PbGe3 (#12) was studied in PBEsol, where its electronic density of states near the Fermi level (within about 0.4 eV) equals 0.170 states/eV per atom, its G_VRH equals 25.88 GPa, its isotropic Young's modulus in the Voigt–Reuss–Hill (VRH) scheme equals 66.41 GPa, its highest Γ-point phonon frequency of the simulation cell equals 263.6 cm⁻¹, its ν_VRH equals 0.283 and its longitudinal wave velocity of the polycrystalline aggregate equals 3.618 km s⁻¹. VCrB (Ima2) was studied in LAK, where its electronic density of states near the Fermi level (within about 0.4 eV) equals 0.585 states/eV per atom. Within vdW-DF3-opt2, CuPS (#62) is found to have an electronic density of states near the Fermi level (within about 0.4 eV) of 0.102 states/eV per atom. Within LDA (VWN), NbCoNiSi2 (F222) is found to have an electronic density of states near the Fermi level (within about 0.4 eV) of 0.652 states/eV per atom and a largest single-site spin moment (m_max) of 0.000 μ_B. Sn3Ge2Si7 (#8) was studied in r2SCAN+rVV10, where its electronic density of states near the Fermi level (within about 0.4 eV) equals 0.075 states/eV per atom. Cr3WSb8 (P422) (-1.2% biaxial strain in the (110) plane) was studied in optB88-vdW, where its electronic density of states near the Fermi level (within about 0.4 eV) equals 0.631 states/eV per atom, its spin polarization near E_F equals 16.03 % and its largest single-site spin moment (m_max) equals 3.225 μ_B. Within PBEsol, Zr3Sc3Ru2Pd4 (#139) is found to have an electronic density of states near the Fermi level (within about 0.4 eV) of 0.682 states/eV per atom, a G_VRH of 51.57 GPa, an isotropic Young's modulus in the Voigt–Reuss–Hill (VRH) scheme of 138.9 GPa, an elastic constant C11 of 216.9 GPa, an elastic constant C12 of 113.4 GPa and an elastic constant C13 of 124.8 GPa. Within r2SCAN, Co2NiSi3P6 (#5) ((010) biaxial strain, ε = -1.2%) is found to have an electronic density of states near the Fermi level (within about 0.4 eV) of 0.458 states/eV per atom, a strain energy per atom of 2.095 meV per atom and an average in-plane stress (σ_xx + σ_yy)/2 (tensile > 0) of -1.712 GPa. Zn2CdGe3As6 (#5) was studied in r2SCAN, where its electronic density of states near the Fermi level (within about 0.4 eV) equals 0.096 states/eV per atom. Within LDA, WRh3 (#194) is found to have an electronic density of states near the Fermi level (within about 0.4 eV) of 0.713 states/eV per atom. cobalt carbodiimide (#194) was studied in LDA, where its electronic density of states near the Fermi level (within about 0.4 eV) equals 0.494 states/eV per atom. Within LDA, LaAgZnGa2 (F222) is found to have an electronic density of states near the Fermi level (within about 0.4 eV) of 0.432 states/eV per atom. Ru2Ni3 (C2/m) was studied in HSEsol, where its electronic density of states near the Fermi level (within about 0.4 eV) equals 0.601 states/eV per atom, its spin polarization near E_F equals -20.64 % and its largest single-site spin moment (m_max) equals 0.942 μ_B. LaYZnAl (#44) was studied in r2SCAN+rVV10, where its electronic density of states near the Fermi level (within about 0.4 eV) equals 0.689 states/eV per atom. Within LAK, Sn5GeSi3C (#8) is found to have an electronic density of states near the Fermi level (within about 0.4 eV) of 0.049 states/eV per atom. Within HSEsol, CaZnSi (Cmcm) is found to have an electronic density of states near the Fermi level (within about 0.4 eV) of 0.180 states/eV per atom. LaHg3Si (#42) was studied in HSE06, where its electronic density of states near the Fermi level (within about 0.4 eV) equals 0.252 states/eV per atom. Within OFR2, RuIr3 (#221) is found to have an electronic density of states near the Fermi level (within about 0.4 eV) of 0.933 states/eV per atom. Ba4InGa5Si2 (#44) was studied in PBEsol, where its electronic density of states near the Fermi level (within about 0.4 eV) equals 0.581 states/eV per atom and its highest Γ-point phonon frequency of the simulation cell equals 293.2 cm⁻¹. In3Al2GaSb6 (#12) was studied in WC, where its electronic density of states near the Fermi level (within about 0.4 eV) equals 0.524 states/eV per atom. Within rVV10, Tl4O4ClFI2 (#42) is found to have an electronic density of states near the Fermi level (within about 0.4 eV) of 0.188 states/eV per atom, a G_VRH of 12.26 GPa, an isotropic Young's modulus in the Voigt–Reuss–Hill (VRH) scheme of 32.40 GPa, a highest Γ-point phonon frequency of the simulation cell of 511.2 cm⁻¹, an enthalpy of mixing ΔH_mix from the Pmm2 end members Tl2O2ClI and Tl2O2FI of 9.984 meV per atom and a ν_VRH of 0.321. Nb4Se3S5 (#8) was studied in LDA, where its electronic density of states near the Fermi level (within about 0.4 eV) equals 0.545 states/eV per atom. silver(II) triflate (#2) was studied in r2SCAN, where its electronic density of states near the Fermi level (within about 0.4 eV) equals 0.134 states/eV per atom. Within HSE06, Hf2ZrTi3N6 (#12) is found to have an electronic density of states near the Fermi level (within about 0.4 eV) of 0.316 states/eV per atom.